Simulation summary

fluorine interstitial (F_i) in amorphous In-Zn oxide with In:Zn = 1:3 (at a site where it rests at charge -1 as a fluoride ion, with F bonded to In at 2.27 Å, Zn at 2.31 Å, Zn at 2.34 Å, In at 2.39 Å, Fermi level at the conduction band minimum, against ½F2) was studied in DD-PBE0 (remark: a learned potential made the glass; not checked against measurements; one site in one model), where its E^f (q = -1) equals -2.88 eV.

A surface Mo atom (bonded to 10 Mo, and to N of the adsorbate; 0.2 Å above the adsorbate-free surface's top heavy atom; one of 2 alike) beside intact adsorbed Ti(NMe2)4 on bare Mo(110) surface (areal coverage of 0.89 per square nanometer) was studied in r2SCAN on r2SCAN+rVV10 geometries, where its initial-state Bader charge of Mo (no core hole) equals 0.19 e and its Q_Bader of Mo (final state, incl. core-hole charge) equals -0.27 e.

Within r2SCAN+rVV10//rev-vdW-DF2, iPr-dad adsorbed on Ni/Si-terminated NiSi(111) (iPr-dad: 1,4-diisopropyl-1,4-diazabutadiene) (remark: the same calculation in rev-vdW-DF2 missed its lab check on binding energies; the surface itself rearranges) is found to have a harmonic-oscillator adsorption free energy at 10 Pa, 200 °C of -2.36 eV, a harmonic-oscillator adsorption free energy at 10 Pa, 300 °C of -2.02 eV and a harmonic-oscillator adsorption free energy at 10 Pa, 400 °C of -1.69 eV.

Within HSE06-D3(BJ)//r2SCAN+rVV10, the reaction O-H* + Mo(NMe2)4 → O-Mo(NMe2)3* + HNMe2 (Mo(NMe2)4 = tetrakis(dimethylamido)molybdenum) at a full inhibitor layer of acetylacetone (enol) (bound by Hacac + OH* → C5H7O2* + H2O; 3.6 per nm²) on amorphous Al2O3 with 7.2×10¹⁴ OH/cm² (1.11 nm² supercell) (remark: not checked against measurements; a surface atom is drawn up, over an unknown barrier; an unconfirmed saddle; one patch of a glass that a learned potential made; the slab has a lower form) is found to have an ETS − E(separated reactants) of 2.88 eV, a reaction barrier from the adsorbed state of 3.57 eV and a transition-state destabilization by the inhibitor (positive if raised), inhibited minus uninhibited surface at their respective best sites of 3.90 eV.

Within transition-state theory on r2SCAN+rVV10, the reaction SiH3CH3(g) → SiH2CH3* + H* (dissociative adsorption) at facing atoms of two dimer rows (bare Si and bare Si) on adsorbate-free Si(001)-(2×1) (2.36 nm² surface cell) (remark: this method missed its lab check on barriers; a lower path may exist; a state with two lone dangling bonds may have a lower, spin-polarized form) is found to have a log10 of the gas-surface reaction rate in s⁻¹ per free site at a reactant gas pressure of 1 Torr and 600 °C of 4.4, a log10 of the gas-surface reaction rate in s⁻¹ per free site at a reactant gas pressure of 1 Torr and 800 °C of 3.9, a log10 of the gas-surface reaction rate in s⁻¹ per free site at a reactant gas pressure of 1 Torr and 1000 °C of 3.7, a log₁₀ of the first-order rate constant for reaction from the adsorbed state, in s⁻¹, at 400 °C of 11.8, a log₁₀ of the first-order rate constant for reaction from the adsorbed state, in s⁻¹, at 600 °C of 11.8 and a log₁₀ of the first-order rate constant for reaction from the adsorbed state, in s⁻¹, at 800 °C of 11.9.

Within r2SCAN, cadmium at the Σ5 (210)[001] symmetric tilt grain boundary in fcc aluminum (one segregated atom for every 0.89 nm² of boundary) (remark: this method missed its lab check) is found to have a lowest segregation energy, referenced to a substitutional site in bulk Al (negative values favour segregation) of -0.54 eV.

O_i in amorphous Ga2O3 (average over sites, Fermi energy at the conduction band bottom, with respect to ½O2) was studied in HSE06 (relaxed in HSE06) (remark: a learned potential made the glass; not checked against measurements, and a related check on crystals missed), where its E^f (q = 0) equals 1.07 eV, its E^f (q = -1) equals -0.19 eV and its E^f (q = -2) equals -2.26 eV.

Within LAK on r2SCAN geometries, a Ga atom (bonded to 4 O; 3.74 Å from the defect) at an O vacancy (charge +2; the missing O was bonded to 1 In and 3 Zn; nearest metals Zn at 2.2 Å, In at 2.3 Å, Zn at 2.5 Å, Zn at 2.5 Å and Zn at 3.4 Å) in a-InGaZnO (In:Ga:Zn = 3:1:2) (remark: such values missed their lab check; a learned potential made the glass) is found to have a NQCC C_Q for Ga-71 of 16.5 MHz.

Within r2SCAN-D4//ωB97X-D3(BJ), the breakup of a free Nb(NH2) molecule into atomic niobium and NH2⁻ on electron capture (remark: not checked against measurements) is found to have a thermodynamic threshold (T = 0 K) of 3.23 eV.

An In atom (neighbours O at 2.08, 2.12, 2.14, 2.14 and 2.20 Å; nearest metal Zn at 3.24 Å; 4.13 Å from the defect) at interstitial H (charge 0; as H on metal; nearest metals Zn at 1.7 Å, Zn at 1.7 Å, Ga at 2.5 Å, Zn at 2.9 Å and In at 3.4 Å) in a-InGaZnO (In:Ga:Zn = 1:3:6) was studied in r2SCAN (remark: a learned potential made the glass; the structure isn't a minimum in HSE06; this form is never the stable one in HSE06), where its l = 0 component of the spin population in the atom's PAW augmentation sphere equals -0.001 electrons, its atomic p spin population (PAW sphere) equals 0.001 electrons and its d component of the site-projected spin magnetisation (PAW sphere) equals 0.001 electrons.

Within HSE06, a Cr interstitial (Cr_{i}) in boron carbide (Cm) (Δμi = 0 for all elements, relative to the elemental phases) (remark: a lower state may be missing; a hybrid suits this metal reservoir poorly; not checked against measurements) is found to have a defect formation enthalpy with the Fermi energy at midgap of 4.98 eV, a defect charge state q (EF at midgap) of 1 e, a formation energy (charge +3, Fermi level at VBM) of 1.88 eV, a formation energy (charge +2, Fermi level at VBM) of 1.90 eV, a formation energy (charge +1, Fermi level at VBM) of 3.08 eV and a formation energy (charge 0, Fermi level at VBM) of 5.03 eV.

Within a collision-limit estimate on CCSD(T)//PBE0-D3(BJ) with Lindemann falloff, the gas-phase reaction Al(CH3CH(CH2)CH3)2(CH2CHCH2) → Al(CH3CH(CH2)CH3)(CH2CHCH2) + CH3CH(CH2)CH3 (remark: not checked against measurements) is found to have a log10 of the upper limit to the rate constant in s⁻¹ at 300 °C in 100 Pa of N2 of -7.9.

The reaction Si-N + H2 → Si-H + H-N of one molecule with one Si-N bond in Si44N62H26 supercell representing amorphous SiN:H with 20 at% H (mean from a sample of 3 typical bonds) was studied in r2SCAN on r2SCAN+rVV10 geometries (remark: barely checked against measurements; the glass is a bond-switching model; probably about 0.2 eV too low, to judge by coupled cluster on molecules; at some sites the attacked bond doesn't fully break), where its energy of the activated complex relative to the free gas and the bare glass equals 2.61 eV and its ΔE‡ relative to the molecule's lowest minimum beside the bond equals 2.32 eV.

Within ωB97X-D3(BJ), the gas-phase protolysis Ru(EtCp)(dmpd) + N2H4 → Ru(NH2NH)(EtCp) + Hdmpd (Hdmpd: 2,4-dimethyl-1,3-pentadiene, dmpd: 2,4-dimethylpentadienyl) is found to have a change in entropy from reactants to products at 298 K and 1 bar of 63.6 J/(mol K) and a vibrational zero-point term in ΔrH of -7.3 kJ mol⁻¹.

the reaction Zn(Me-amd)(C2H5)* → Zn(Me-amd)* + C2H5* on Ir(111) (Me-amd: N,N'-dimethylacetamidinate) was studied in r2SCAN+rVV10//rev-vdW-DF2 (remark: the same calculation in rev-vdW-DF2 missed its lab check; an earlier saddle may be higher), where its activation energy from the adsorbed reactant equals 0.21 eV and its ETS − E(gas-phase reactant) equals -3.41 eV.

the SiF + O⁺ + 2e⁻ channel in the electron ionization of gas-phase SiOF was studied in PBE0-D3(BJ)//ωB97X-D3(BJ) (remark: not checked against measurements), where its thermodynamic threshold (T = 0 K) equals 19.38 eV.